DFT results

## hydrogenation of the surface acac ligand to Hacac* by N2H4*, leaving NH2NH*, on Mo(110), Hacac: acetylacetone (enol), acac: acetylacetonate
optB88-vdW//rev-vdW-DF2 results
remark: not checked against measurements
surface reaction energy ΔE, each adsorbate in its own cell: 0.11 eV

## elementary step BF(ads) + H(ads) → HF(ads) + B(ads) on Ru(0001)
rev-vdW-DF2 results
remark: not checked against measurements
surface reaction energy ΔE, each adsorbate in its own cell: 2.12 eV